Task: estimate the optB88-vdW result for RuAl2 in I4/mmm (-1% biaxial strain in the (001) plane).
Answer: elastic strain energy 2.681 meV atom⁻¹ and direction-averaged in-plane stress σ_ip (positive for tension) -3.060 GPa

Task: estimate the PW91 result for SnVGe2 in P-4m2, #115 (in the SnSiGe2 lattice).
Answer: net magnetization 0.24 μ_B/atom